Computed values

## Ti2Pb in P63/mmc
LDA results
lowest optical-branch frequency at the BZ center (negative for an imaginary mode): 48.13 1/cm

## Nb2Ni3 in Immm, on the lattice of Nb2Pt3
MACE-MPA-0 (machine-learned potential) results
lowest optical-branch frequency at the BZ center (negative for an imaginary mode): -36.53 1/cm

## TiCoPtGa in I-4m2, at 4 GPa
HSE06 results
lowest optical-branch frequency at the BZ center (negative for an imaginary mode): 148.7 1/cm

## HP-bismuth sesquioxide in P31c, (0001) plane strained biaxially by +1.6%
PBEsol results
lowest optical-branch frequency at the BZ center (negative for an imaginary mode): 36.95 1/cm
mean electronic dielectric constant ε∞: 7.448
n_avg (long-wavelength limit, mean over directions): 2.729
birefringence Δn (ne − no): 0.033
observed: unstrained Bi2O3 (α (bismite), P21/c): refractive index = 2.42 (at 589 nm)

## Sr2Y2LiAgSe6 in Amm2
r2SCAN results
lowest optical-branch frequency at the BZ center (negative for an imaginary mode): 40.71 1/cm

## La2PSb in P4/mmm
PBEsol results
lowest optical-branch frequency at the BZ center (negative for an imaginary mode): 64.29 1/cm

## CsGaTe2 in C2/c, constrained to the CsGaSe2 lattice
PBEsol results
lowest optical-branch frequency at the BZ center (negative for an imaginary mode): 42.51 1/cm

## YCoAl5 in P4/mmm, +3% strain along [100], no Poisson relaxation
HSE06 results
lowest optical-branch frequency at the BZ center (negative for an imaginary mode): 147.3 1/cm